Task: estimate the DFT-r2SCAN result for Bi₂PdRuHf₂ in #43.
Answer: lattice constant a 9.076 Å, lattice constant b 9.092 Å and lattice constant c 12.79 Å

Task: estimate the DFT (LDA) result for the Cl(Te) defect (site 1 of 5) in Hg₅CdSeTe₅ in #1 (1-in-10 replacement) (remark: doubtful: it includes the strain energy of another functional's geometry).
Answer: substitution energy -0.29 eV

Task: estimate the DFT-r2SCAN result for a (101)-oriented ZnPt₅Rh₄ surface in #123 (slab thickness = 10.8 Å) (remark: doubtful: it includes the strain energy of another functional's geometry).
Answer: surface energy 2.12 J/m2

Q: What does DFT-r2SCAN give for CoSr₃C₃N₃ in #176?
A: The volume is 17.6 Å³/atom.

Q: What does r2SCAN+D3(BJ) give for a (101̄0)-oriented SnIrSc surface in #189 (slab thickness = 19.5 Å)?
A: The surface energy is 1.93 J/m2.

Task: estimate the HSEsol result for WYN₃ in #40.
Answer: theoretical band gap 2.45 eV

Task: estimate the PBEsol+DMFT result for the Hf(Zr) defect in Pt₉FeZr₂ in #123 (1-in-4 replacement) (remark: not the ground state).
Answer: largest lasting moment of a d shell in the paramagnet 3.061 μB and largest instantaneous moment of a d shell 3.165 μB

Task: estimate the DFT-r2SCAN result for CrTiHfSi₂ in #65.
Answer: formation energy -0.59 eV/atom